[PBEsol ΔSCF on r2SCAN+rVV10 geometries] hydroxylated monoclinic HfO2(001), with 7.6 bridging OH per nm², Hf atom (in C7H11HfN; bonded to N and 5 C, and to 3 O of the surface) of the adsorbed product of the step O-H* + O-Hf(C5H5)(NMe2)2* → (O)2Hf(C5H5)(NMe2)* + HNMe2 (earlier: HfCp(NMe2)3 binds at O-H and loses NMe2 as HNMe2), coverage 0.95 per nm² (remark: its lab check passed, but had no case like this; its calibration, in a metal, may not carry over; the product may have lower forms; less sure for a transition metal in a compound): EB(Hf 4f7/2) (adsorbate-free surface E_vac = 0, calibrated to one experimental line) = 21.04 eV